Simulation summary

Within MGGAC, a two-dimensional (2D) nanosheet of CoI<sub>3</sub> (C2/m, No. 12) (3-layer) is found to have an ionization energy of 6.14 eV.

The (010) surface plane of In<sub>2</sub>GaP<sub>2</sub>Sb (Imm2, No. 44) (18.8 Å thin film) was studied in mBEEF, where its ionization energy equals 4.97 eV.